tetragonal TiCuSiAs (P4/nmm); r²SCAN; calculated band gap: 0.00 eV
rhombohedral Rb2TlBiO3 (R3m); HSE06; calculated band gap: 2.38 eV